FeZnC2O6 in P-1; PBE+U; magnetic moment per atom: 0.4 Bohr magnetons per atom
ordered RuGe0.25Si0.75 in No. 146, +1.5% equibiaxial strain in (0001); PET-OMAD-S+D3(BJ) (machine-learned potential); volume: 13 A^3/atom
ordered Sn0.625Si0.375 in No. 156, at 2 gigapascals; DFT (PBE); volume: 26 A^3/atom
ordered Zr0.25Ti0.75N in No. 74; DFT (r2SCAN) (remark: doubtful: it includes the strain energy of another functional's geometry); relative energy E_rel (reference: P4/mmm ordering): 0.667 meV/atom
Zr2GeSiO8 in No. 65; DFT (PBE); volume: 11 A^3/atom
HfW4CN4 in No. 160; DFT (PBEsol); crystallographic density Dx: 15.76 g/cm³; mean nearest-neighbour (NN) spacing: 2.151 Å; unit-cell edge length a: 3.100 Å; average W-site bond length (6 nearest neighbors): 2.174 Å
GaBNP in No. 156, at 1 gigapascals; r2SCAN+rVV10; N(E) within ~0.2 eV of EF: 0.136 states/eV per atom
ordered Mg0.25Cd0.75Te in No. 156, +2% uniaxial strain parallel to [11-20]; DFT (PBE); unit-cell edge length a: 4.639 Å; lattice parameter c: 15.13 Å; crystallographic density Dx: 5.062 g/cm³; mean nearest-neighbour (NN) spacing: 2.842 Å; distance from cadmium to the closest atom in its first coordination shell: 2.850 Å; maximum first-shell Cd–neighbour separation r_max: 2.867 Å